Computed values

Sb2S3 in Pnma | DFT (r2SCAN) | electronic permittivity 11.08 [experimental value: Sb2S3 (orthorhombic, Pnma): electronic permittivity 7.2 (in the basal plane)]
ScKTe2 in R-3m | DFT (PBEsol) | magnetic moment 0.00 μB/atom